Simulation summary

formula, method, elastic constant C44 [GPa], Poisson's ratio (Hill average), longitudinal speed of sound in a polycrystal [km/s], transverse speed of sound in a polycrystal [km/s], elastic Debye temperature [K], lab value
fcc palladium, r2SCAN meta-GGA, 62.83, 0.396, 4.516, 1.873, 255.9, "C44 71.7 GPa (fcc, 298 K), Poisson's ratio 0.39 (fcc), longitudinal speed of sound 4372 m/s (polycrystal, 293 K), transverse speed of sound 1900 m/s (fcc), Debye temperature 283 K (fcc, 0 K, calorimetric)"